Computed values

trigonal Be$_{2}$CaCS (No. 156) (+2.4% equibiaxial strain in (0001)) was studied in DFT-PBE, where its strain-induced change in total energy equals 9.549 meV/atom and its mean biaxial stress (tension positive) equals 4.770 GPa.